DFT results

Ir₂Al₂Ge (P3̄m1, trigonal) | PBEsol | enthalpy of formation -0.58 eV/atom
Ti₂InO (P6₃/mmc, hexagonal) | HSE06 | enthalpy of formation -1.32 eV/atom
WMo₂STe₄Se (Cm, monoclinic) | rVV10 | enthalpy of formation -0.30 eV/atom
Cd₂HgZnSe₄ (Cm, monoclinic) | SOGGA11 | enthalpy of formation -0.50 eV/atom